Calculated properties

With hybrid DFT (HSE06), we obtain for HfTi$_{2}$Ru$_{3}$Al$_{6}$ intermetallic (Imm2, No. 44) (remark: doubtful: it includes the strain energy of another functional's geometry) a ΔE$_{mix}$ vs. F-43m TiRuAl$_{2}$ and F-43m HfRuAl$_{2}$ of 0.593 meV/atom.